Calculated properties

We ran CCSD(T)//ωB97X-D3(BJ) on the gas-phase dissociation Te(iPr)Cl → Te(iPr) + Cl (remark: not checked against measurements; a structure keeps a stray imaginary mode) and found that its bond dissociation energy at 0 K is 2.65 eV.
We ran LAK on r2SCAN geometries on a Ga atom (neighbours O at 1.84, 1.89, 1.94, 2.04 and 2.04 Å; nearest metal Zn at 2.83 Å; 4.02 Å from the defect) at an O vacancy holding one H (charge 0; as H on metal; the missing O was bonded to 2 Ga and 1 Zn; nearest metals Ga at 1.6 Å, Zn at 2.1 Å, Ga at 2.3 Å, Ga at 3.1 Å and Zn at 3.1 Å) in amorphous In-Ga-Zn oxide (In:Ga:Zn = 1:2:1) (remark: not checked against measurements; a learned potential made the glass; the isotropic part lacks core polarization; this form is never the stable one in HSE06) and found that its isotropic ⁶⁹Ga hyperfine coupling is 23.5 MHz, its principal ⁶⁹Ga hyperfine value (smallest in size) is 21.0 MHz, its principal ⁶⁹Ga hyperfine value (middle in size) is 21.6 MHz and its principal ⁶⁹Ga hyperfine value (largest in size) is 27.8 MHz.
When gaseous Ta(NtBu) (name: (tert-butylimido)tantalum) is calculated with ωB97X-D3(BJ), the zero-point energy is 3.455 eV.
We ran HSE06 on missing O atom near the interface of amorphous SiO2 with amorphous InGaZnO4 (at a depth of 4.3 Å in amorphous SiO2 from interface 2, 2-fold coordinated by Si) (remark: one site in one model; one charge is only metastable; includes a wider rearrangement of the stack; not converged with the cell's size; this method missed its lab check; includes rebonding) and found that its mass-weighted displacement ΔQ between the charge states (+2/0) is 24.9 amu^½ Å.